Computed values

| Crystal | Symmetry | Case | Theory | Result |
|---|---|---|---|---|
| V₃S₂ | I4/mmm, No. 139 | atomically thin sheet, 1 monolayer | r2SCAN+D3(BJ) | mean distance to the closest neighbouring atom 2.406 Å; thickness t measured between outermost atomic centres 4.894 Å; length of lattice vector a 3.076 Å |
| MgPtIn(100) surface | I4mm, No. 107 | t_film = 8.7 Å | r²SCAN | mean distance to the closest neighbouring atom 2.703 Å; slab thickness d between the centres of the outermost atoms 7.073 Å; closest atom–atom distance 2.652 Å |
| HfTa₄Si₃(100) surface | I4/mcm, No. 140 | t_film = 10.0 Å | r²SCAN | mean distance to the closest neighbouring atom 2.575 Å; slab thickness d between the centres of the outermost atoms 9.057 Å; closest atom–atom distance 2.529 Å |
| Pt2Cu | - | (001) film, about 11 Å thick, with Ni for the outermost Pt | GGA-PBEsol | mean distance to the closest neighbouring atom 2.489 Å; thickness t measured between outermost atomic centres 8.520 Å; substituent–host NN distance in the slab 2.419 Å |
| Zr₂Sn(101) surface | I4/mcm, No. 140 | t_film = 4.4 Å | r²SCAN | mean distance to the closest neighbouring atom 2.962 Å; slab thickness d between the centres of the outermost atoms 2.920 Å; closest atom–atom distance 2.962 Å |
| Cs₂PdBi₂(010) surface | Cmcm, No. 63 | t_film = 15.1 Å | HSE | mean distance to the closest neighbouring atom 3.130 Å; slab thickness d between the centres of the outermost atoms 13.51 Å; closest atom–atom distance 2.761 Å |
| ilmenite zinc metastannate(0001) surface | - | t_film = 14.0 Å | r²SCAN | mean distance to the closest neighbouring atom 1.997 Å; slab thickness d between the centres of the outermost atoms 12.09 Å; closest atom–atom distance 1.890 Å |
| RbKCl₂(110) surface | Fm-3m, No. 225 | t_film = 5.4 Å | HSE | mean distance to the closest neighbouring atom 3.234 Å; slab thickness d between the centres of the outermost atoms 2.874 Å; closest atom–atom distance 3.184 Å |